When a neutral Al-on-Cu antisite (site 1 of 5) in Ca2Cu7Al3 [P2/m] (24-atom cell) is calculated with DFT-HSE06, the density of states within about 0.4 eV of the Fermi energy is 0.345 states/eV per atom.

We ran DFT-r2SCAN on monoclinic Co2Zr3Si4 [#12] and found that its cell length a is 9.949 angstrom, its length of lattice vector b is 3.869 angstrom and its unit cell dimension c is 7.504 angstrom.

When the (100) facet of orthorhombic CsAlH2 [#63] (slab thickness = 14.8 Å) is calculated with DFT-PBEsol, the electron affinity is 2.13 eV.

When a neutral O_i center in tetragonal Ca4CuGa [#97] (24-atom supercell) is calculated with DFT-PBEsol, the density of states within about 0.4 eV of the Fermi energy is 0.812 states/eV per atom.